DFT results

[vdW-DF2] BiLaO6SrZr (R3): onset of strong absorption (10 per μm) = 3.736 eV, reflectance at 589 nm = 16.42 %, refractive index at 589 nm = 2.363, extinction coefficient at 589 nm = 0.000, refractive index at 193 nm = 1.745, extinction coefficient at 193 nm = 1.396
[PBEsol] As2LaMg2 (P-3m1), under biaxial strain of +1.5% in the (0001) plane: density of states within about 0.2 eV of the Fermi level = 0.402 states/eV per atom, energy relative to the unstrained cell = 3.464 meV/atom, mean in-plane stress, positive in tension = 1.595 GPa
[r2SCAN+rVV10] Cr3MnSe8 (R-3m), under biaxial strain of -1.5% in the (0001) plane: magnetic moment = 0.82 μB/atom
[PBEsol] Au4Ti (I4/m), under biaxial strain of +2% in the (001) plane (remark: doubtful: the average over energy may be far from the value at the Fermi level itself, and can even change the other way): density of states within about 0.2 eV of the Fermi level = 0.534 states/eV per atom
[MACE-MPA-0 (machine-learned potential)] As3GaIn5Sb3 (P3m1): elastic constant C44 = 16.06 GPa, Poisson's ratio (Hill average) = 0.316, Vickers hardness (empirical estimate) = 2.838 GPa, longitudinal speed of sound in a polycrystal = 3.617 km/s, transverse speed of sound in a polycrystal = 1.875 km/s, elastic Debye temperature = 196.9 K
[r2SCAN] Ir2Pb5 (C2/c), in the Ir2In5 lattice: density of states within about 0.4 eV of the Fermi level = 0.500 states/eV per atom
[r2SCAN] Li6UO6 (R-3m), +3% uniaxial strain along [1-100], other dimensions held: static dielectric constant = 7.0
[r2SCAN] CuO2Tl (P63/mmc), under biaxial strain of +3% in the (0001) plane: volume = 15.9 Å³/atom
[GAM] FePSe (P21/c), +0.75% uniaxial strain along [001] (remark: doubtful: the gap is so narrow that the bands may be inverted): electron effective mass = 2.21 m_e
[LDA] Ta2N (P-31m), -0.75% biaxial strain in the (0001) plane: volume = 12.7 Å³/atom
[PBEsol] H4PdSr2 (I4/mmm), in the Ca2PdH4 lattice: elastic constant C33 = 121.0 GPa, elastic constant C44 = 34.66 GPa, Poisson's ratio (Hill average) = 0.314, longitudinal speed of sound in a polycrystal = 4.871 km/s, transverse speed of sound in a polycrystal = 2.537 km/s, elastic Debye temperature = 370.0 K
[rSCAN] AgKO2 (C2/m) (remark: doubtful: it includes the strain energy of another functional's geometry): energy relative to the Pmmm structure = 11.19 meV/atom
[r2SCAN-L] CdPb3Se4 (P4/mmm): volume = 28.3 Å³/atom
[revM11] BeCd3Se2Te2 (Pmm2), on the lattice of BeHg3Se2Te2: onset of strong absorption (10 per μm) = 6.285 eV, reflectance at 589 nm = 12.01 %, refractive index at 589 nm = 2.061, extinction coefficient at 589 nm = 0.000, refractive index at 193 nm = 2.651, extinction coefficient at 193 nm = 0.166
[PBEsol] Li4In2Al2Se3S5 (P1), -0.5% biaxial strain in the (100) plane: calculated band gap = 2.55 eV
[r2SCAN+rVV10] NbPb2S5Se (P3m1), in the NbSn2S5Se lattice: density of states within about 0.2 eV of the Fermi level = 0.307 states/eV per atom
[r2SCAN+rVV10] Ti2Se3 (R-3m): density of states within about 0.2 eV of the Fermi level = 0.831 states/eV per atom
[HSEsol+SOC] Ag2CoLa4 (C2/m), under 6 GPa: calculated band gap = 0.00 eV
[r2SCAN] AlPdZn2 (P63/mmc): volume = 15.3 Å³/atom
[LAK] CdGaGeInN4 (I-4), uniaxial [100] strain of -2%: hole mass (harmonic mean over directions) = 0.379 m_e
[mBEEF] cesium sodium scandium chloride double perovskite, under biaxial strain of +1% in the (001) plane (remark: doubtful): hole mass (harmonic mean over directions) = 2.048 m_e
[r2SCAN] GeIn2O6Zn (P-6m2): lattice constant a = 3.400 Å, lattice constant c = 11.97 Å, density = 6.421 g/cm³, mean distance to the nearest neighbour = 1.957 Å
[PBEsol] AlFeSe4Sr (P4/nbm), under 2 GPa: density of states within about 0.4 eV of the Fermi level = 0.447 states/eV per atom, spin polarisation near the Fermi level = -12.64 %, largest spin moment on one atom = 3.383 μB, magnetocrystalline anisotropy (positive for an easy axis) = -0.168 meV/atom, magnetocrystalline anisotropy per volume (positive for an easy axis) = -1.117 MJ/m³, orbital moment of the most magnetic element = 0.068 μB
[optB88-vdW] Ga2MgN4Sn (Pmm2): hole mass (harmonic mean over directions) = 0.269 m_e